{"formula": "rhombohedral Zr3Ru4In", "sg": "R-3m", "case": "(01-12)-oriented surface, top layer 2 Ru, then 2 Zr and, on the other side, top layer ZrIn, then 2 Ru", "xc": "r²SCAN", "mean surface energy [J/m²]": 2.56, "mean tensile surface stress averaged over directions [N/m]": 2.8}
{"formula": "ZnxCd1−xTe (x = 0.75)", "sg": "P63mc", "case": "random mixed crystal", "xc": "HSE", "computed band gap with spin-orbit coupling [eV]": 1.83, "computed gap bowing [eV]": 0.33}
{"formula": "AgSiF5", "sg": "C2/c", "case": "(010) surface, ending in 2 F over Ag, from the bulk band edges", "xc": "r²SCAN", "electron affinity [eV]": 3.6}
{"formula": "CuAu-type In0.5Ga0.5As", "case": "pair made of a missing Ga atom and a Si dopant on an In site, ordered alloy", "xc": "HSE", "remark": "Si_In–v_Ga can rearrange into a lower defect; v_Ga can rearrange into a lower defect", "binding energy (positive if they attract) (Fermi level at mid-gap) [eV]": 0.64, "binding energy (positive if they attract) (Fermi level at the conduction band's bottom) [eV]": 0.84}